Calculations on the band of the antisymmetric Mo-O stretch of O bonded to Hf and Mo (2 modes per cell) at the reacting site before the step O-H* + O-MoO2Cl* → (O)2MoO2* + HCl (earlier: MoO2Cl2 binds at O-H and loses Cl as HCl) on hydroxylated monoclinic HfO2(-111), with 2.3 terminal OH and 2.3 bridging OH per nm² (1.3 nm² cell) with rev-vdW-DF2 (remark: not checked against measurements; other bonds also changed, which the equation doesn't show) yield an infrared intensity I_⊥ (per cell, field perpendicular to the surface plane) of 37 km/mol.
With rev-vdW-DF2, we obtain for the band of the Si-N stretch of NH2 bonded to Hf and Si (one mode per cell) at the reacting site after the step N-H* + Hf(NEtMe)4 → N-Hf(NEtMe)3* + HNEtMe on Si(100)-(2×1), with one NH2 and one H on each dimer, and every NH2 on the same side of the row (1.2 nm² cell) (remark: not checked against measurements; the product may have lower forms) an infrared intensity I_⊥ (per cell, field perpendicular to the surface plane) of 18 km/mol.
With rev-vdW-DF2, we obtain for the band of the Mo-O stretch of O bonded to Mo and Si (mixed with the Si-O stretch of O bonded to Mo and Si; one mode per cell) at the reacting site after the step O-MoCl4* + AlMe3 → O-MoMeCl3* + AlMe2Cl (earlier: MoCl5 binds at O-H and loses Cl as HCl) on hydroxylated α-cristobalite SiO2(101) (single silanols, 4.9 OH/nm²) (in-plane cell area of 1.6 nm²) (remark: not checked against measurements; the product may have lower forms) an infrared intensity I_⊥ (per cell, field perpendicular to the surface plane) of 380 km/mol.
Calculations on the band of the in-plane vibration of H bonded to three Ru (the higher in wavenumber of 2 such; 6 modes per cell) at the reacting site after the step SiH2* → SiH* + H* (earlier: SiH4 dissociates at its bond to H, then the fragment gives H to the face) on clean Ru(0001) surface (in-plane cell area of 1.0 nm²) with r2SCAN+rVV10 (remark: not checked against measurements; one H had left the Si atom beforehand, which the equation doesn't show; the product may have lower forms) yield an infrared intensity I_⊥ (per cell, field perpendicular to the surface plane) of 0.9 km/mol.
Calculations on the band of the symmetric Si-H stretch of SiH2 bonded to two O (one mode per cell) at the reacting site after the step O-SiH3* + H2O → O-SiH2(OH)* + H2 (earlier: SiH3(NiPr2) binds at O-H and loses NiPr2 as HNiPr2) on amorphous InGaZnO4 with 6.9 OH/nm² (in-plane cell area of 1.2 nm²) with DFT-PBEsol (remark: not checked against measurements; one small patch, and a learned potential made the glass; the product may have lower forms; rough, from few k-points) yield an I_IR per cell (in-plane, x + y) of 360 km/mol.
With r2SCAN+rVV10, we obtain for the band of the scissor of NH2 bonded to Si (one mode per cell) at the reacting site before the step N-HfCl3* + N2H4 → N-HfCl2(NHNH2)* + HCl (earlier: HfCl4 binds at N-H and loses Cl as HCl) on (0001) surface of β-Si3N4 bearing 6.0 NH2 and 6.0 NH per square nanometer (in-plane cell area of 1.5 nm²) (remark: not checked against measurements) an infrared intensity I_⊥ (per cell, field perpendicular to the surface plane) of 24 km/mol.
With DFT-PBEsol, we obtain for the band of the antisymmetric Mo-N stretch of N bonded to C and three Mo (the higher in wavenumber of 2 such; one mode per cell) at the reacting site after the step NMe2* → NMe* + CH3* (earlier: NMe2 is adsorbed alone) on clean Mo(110) surface (in-plane cell area of 1.1 nm²) (remark: not checked against measurements; the product may have lower forms) an infrared intensity I_⊥ (per cell, field perpendicular to the surface plane) of 0.0 km/mol.
With rev-vdW-DF2, we obtain for the band of the Ti-O stretch of O bonded to two Al and Ti (mixed with the Al-O stretch of O bonded to two Al and Ti; one mode per cell) at the reacting site after the step O-SiMe3* + TiCl4 → O-TiCl3* + SiMe3Cl (earlier: SiMe3(NMe2) binds at O-H and loses NMe2 as HNMe2) on OH-terminated α-Al2O3(0001) with 15.3 bridging OH nm⁻² (in-plane cell area of 1.4 nm²) (remark: not checked against measurements; the product may have lower forms) an infrared intensity I_⊥ (per cell, field perpendicular to the surface plane) of 110 km/mol.
With DFT-PBEsol, we obtain for the band of the C-C stretch of C bonded to three C and Ru (mixed with the antisymmetric deformation of CH3 bonded to C; one mode per cell) at the reacting site after the step Ru(dmbd)(CO)3 → Ru(dmbd)(CO)2* + CO* (dmbd = 2,3-dimethylbutadiene) on clean W(110) surface (in-plane cell area of 1.1 nm²) (remark: not checked against measurements; the product may have lower forms) an infrared intensity I_⊥ (per cell, field perpendicular to the surface plane) of 2.0 km/mol.
Calculations on the band of the Mo-Ge stretch of Ge bonded to three Ge and Mo (mixed with the motion of the slab's own bonds; one mode per cell) at the reacting site after the step MoO2Cl* → MoO2* + Cl* (earlier: MoO2Cl2 dissociates at its bond to Cl) on clean (100) face of germanium with p(2×2)-ordered buckled dimers (in-plane cell area of 1.3 nm²) with DFT-PBEsol (remark: not checked against measurements; the product may have lower forms; rough, from few k-points) yield an I_IR per cell (in-plane, x + y) of 2.4 km/mol.